Calculated properties

| Formula | Symmetry | Case | Method | Remark | Result | observed |
|---|---|---|---|---|---|---|
| TiWGe2Si2 | F222 | (110) surface, 8.2 Å film | PBEsol | - | mean nearest-neighbor separation 2.525 angstrom; film thickness t from the outermost nuclear positions 7.852 angstrom; shortest interatomic distance 2.477 angstrom | - |
| B2 CoFe | Pm-3m | - | PBEsol | - | near-Fermi-level density of states (DOS, window half-width ≈ 0.2 eV) 0.783 states/eV per atom; average Fermi velocity 3.744 10⁵ m/s; spin polarisation in the vicinity of the Fermi level -59.56 %; largest local spin magnetic moment μ_spin 2.742 μ_B | ordered moment 2.8 μB (for Fe, ordered alloy, approximate, neutron diffraction and magnetization) |
| Li4NH | I41/a | (001) surface, 7.4 Å film | rSCAN | doubtful: it includes the strain energy of another functional's geometry | γ_surf 0.87 J m⁻² | - |
| ordered Mg0.5Zn0.5Se | R3m | - | SevenNet-0 (machine-learned potential) | - | Voigt–Reuss–Hill shear modulus 19.62 GPa; Young's modulus E in the Hill approximation 52.12 GPa; elastic stiffness coefficient c11 80.76 GPa; elastic stiffness coefficient c12 36.55 GPa; elastic stiffness coefficient c13 31.92 GPa; elastic stiffness coefficient c33 93.35 GPa | - |